According to TASK, interstitial C near the polar-face SiO₂/4H-SiC interfaces, model 3 (5.4 Å into the 4H-SiC from interface 2 (4H-SiC C face (0001̄) against SiO₂), q=+2 bonding 1 C + 2 Si, q=-2 bonding 4 Si) (remark: one site in one model; the defect moves or rebonds away from this site; its depth differs with its charge; the same calculation in HSE06 missed its lab check) has a thermodynamic transition level ε(-1/-2) relative to the 4H-SiC valence band maximum of 2.59 eV.